Simulation summary

## AgAuSn (space group #216), neutral Sn vacancy defect (Vac(Sn)), 24-atom cell, chemical potentials of the pure elements
MS-B86bl results
remark: doubtful
formation enthalpy: 2.15 eV

## Mo2RhPt (space group #123), neutral Mo antisite on the Pt site (Mo(Pt)), 32-atom cell, chemical potentials of the pure elements
DFT (r2SCAN) results
formation enthalpy: 1.50 eV

## Ca2Cu7Al3 (space group #10), neutral Ca vacancy defect (Vac(Ca)), 24-atom cell, chemical potentials of the pure elements
DFT (r2SCAN) results
formation enthalpy: 3.07 eV

## Ca6RhPt (space group #38), neutral Ca self-interstitial (Ca(i)), 24-atom cell, chemical potentials of the pure elements
hybrid DFT (HSE06) results
remark: doubtful: it includes the strain energy of another functional's geometry
formation enthalpy: 2.50 eV